Computed values

α-cristobalite SiO2(101) slab bearing 4.9 single silanols (≡Si-OH) per square nanometer of surface, band of the O-H stretch of OH bonded to Si (one mode per cell) at the reacting site before the step Sn-O-H* + HfCl4 → Sn-O-HfCl3* + HCl (earlier: SnCl4 binds at O-H and loses Cl as HCl, then H2O replaces the grafted group's Cl with OH, releasing HCl (three times)), 1.6 nm² cell
functional: r2SCAN+rVV10
remark: not checked against measurements
surface-normal component of the infrared intensity per cell: 6.6 km/mol